Computed values

Formula & System & Theory & Remark & Result \\
\hline
bare TiN(100) & Mo(CO)6 adsorbed on a full inhibitor layer of aniline (bound by aniline → C6H6N* + ½ H2; 4.5 per nm²), less one molecule per cell,, 1.78 nm² cell & transition-state theory on r2SCAN+rVV10 & not checked against measurements; its electronic state is in doubt; with estimated vibrations & E$_a$(molecular desorption, 250 °C) in the Arrhenius rate law 0.52 eV; log10 of the pre-exponential factor for molecular desorption in s⁻¹ at 250 °C 16.4; log10 of the molecular desorption rate constant in s⁻¹ at 150 °C 10.1; log10 of the molecular desorption rate constant in s⁻¹ at 250 °C 11.4; log10 of the molecular desorption rate constant in s⁻¹ at 350 °C 12.2 \\
chlorinated monoclinic HfO2(-111), with 2.3 terminal Cl and 6.9 bridging Cl per nm² & reaction Mo(PhEt)2 → Mo(PhEt)* + PhEt (Mo(PhEt)2 = bis(ethylbenzene)molybdenum), 1.31 nm² cell & HSE06-D3(BJ)//r2SCAN+rVV10 & r2SCAN+rVV10 missed its lab check on barriers; a lower path may exist; a spin crossing wasn't calculated; an electron probably moves on adsorption; includes the strain of a crowded layer; its electronic state is in doubt; the saddle may be that of another motion & barrier height measured from the adsorbed state 1.53 eV \\
amorphous SiO2 with 4.1 Si-CH3 per nm² & reaction Mo(PhEt)2 → Mo(PhEt)* + PhEt (Mo(PhEt)2 = bis(ethylbenzene)molybdenum), 1.45 nm² cell, gas at 10 Pa & transition-state theory on r2SCAN+rVV10 & this method missed its lab check on sticking probabilities; a higher saddle may lie on the way; a lower path may exist; an unconfirmed saddle; from a constrained structure, not a true saddle; may include the release of crowding strain; one patch of a glass that a learned potential made; the slab may have a lower form & Arrhenius activation energy E$_a$ with the adsorbed state as initial state, T = 250 °C 1.71 eV; log10 of the pre-exponential factor for the reaction from the adsorbed state in s⁻¹ at 250 °C 13.7; decadic logarithm of the rate coefficient in s⁻¹ for reaction out of the adsorbed state at 250 °C -2.8; log10 of the reaction probability at 250 °C -21.0 \\
W(110) with a (2×1) array of threefold-coordinated O adatoms at a coverage of 0.5 ML & reaction MoCl5 → MoCl4* + Cl* at a full inhibitor layer of butanethiol (bound by BuSH → C4H9S* + ½ H2; 5.3 per nm²), surface cell area 1.70 nm² & r2SCAN+rVV10 & not checked against measurements; a higher saddle may lie on the way; an inhibitor lifts off the surface, over an unknown barrier; an unconfirmed saddle; includes a rearrangement of the surface; the adsorbed precursor is ionized, so this holds only at about one per cell; the inhibitors move aside, over an unknown barrier & barrier height measured from the adsorbed state 2.11 eV \\
clean Ru(0001) surface & (2,4-dimethylpentadienyl)(ethylcyclopentadienyl)ruthenium adsorbed on a full inhibitor layer of ethanol (bound by EtOH → C2H5O* + ½ H2; 5.7 per nm²), surface cell area 1.57 nm² & r2SCAN+rVV10 & not checked against measurements & ΔE$_{ads}$ for the molecularly adsorbed state (negative = stable) -0.61 eV \\